DFT results

amorphous InGaZnO4 (cooled at 3 K/ps), O atom (bonded to 1 Ga and 3 Zn; 2.63 Å from the defect) at interstitial H (charge -1; as H on metal; nearest metals Ga at 1.6 Å, Zn at 2.0 Å, Ga at 2.7 Å, Ga at 2.8 Å and Zn at 3.0 Å); HSE06 on r2SCAN geometries (remark: such values missed their lab check; a learned potential made the glass; usually not the lowest form at this charge); quadrupole coupling C_Q of ¹⁷O 2.65 MHz